First-principles data

* In4GaP5 (I-4), (100) surface, 18.3 Å film: optB88-vdW (remark: doubtful: it includes the strain energy of another functional's geometry) surface energy γ 0.96 J/m2
* SrSO3 (P21/m), (010) surface, 7.9 Å film: DFT-PBEsol surface energy γ 0.59 J/m2
* TaPt$_2$ intermetallic (#62), (001)-oriented surface, 8.5 Å film: SevenNet-0 (machine-learned potential) surface energy γ 1.55 J/m2
* PtCu$_2$ intermetallic (#141), (001)-oriented surface, 16.7 Å film: r²SCAN+SOC surface energy γ 1.92 J/m2
* Cr5NiS8 (P-1), (010) surface, 10.3 Å film: DFT-PBEsol (remark: not the ground state; doubtful) surface energy γ 1.25 J/m2
* SnPtO$_4$ (tin platinum oxide) (#109), (110)-oriented surface, 9.3 Å film: DFT-r2SCAN surface energy γ 1.76 J/m2
* Cs$_2$CuAuCl$_2$Br$_4$ (100) surface (#139), 3.7 Å film: HSEsol (remark: doubtful: it includes the strain energy of another functional's geometry) surface energy γ 0.13 J/m2
* LaYZn2In2 (P-3m1), (11-20) surface, 9.3 Å film: DFT-PBEsol surface energy γ 1.20 J/m2